According to HSE, Nb incorporated on the Al sublattice in InAlP₂ (P-4m2, tetragonal) (with the pure elements as reservoirs) (remark: a hybrid suits this metal reservoir poorly; not checked against measurements) has a formation energy with Fermi level in mid gap of 1.77 eV, a most stable charge with Fermi level in mid gap of 0.00 e, a formation energy with Fermi level at valence band top (charge +2) of 0.79 eV, a formation energy with Fermi level at valence band top (charge +1) of 0.98 eV, a formation energy with Fermi level at valence band top (charge 0) of 1.77 eV and a formation energy with Fermi level at valence band top (charge -1) of 3.86 eV.

At the HSE level, Pb incorporated on the Ti sublattice in rhombohedral BaTiO₃ (with the pure elements as reservoirs) (remark: a hybrid suits this metal reservoir poorly; not checked against measurements) shows a formation energy with Fermi level in mid gap of 7.93 eV, a most stable charge with Fermi level in mid gap of 0.00 e, a formation energy with Fermi level at valence band top (charge 0) of 7.93 eV and a formation energy with Fermi level at valence band top (charge -2) of 13.64 eV.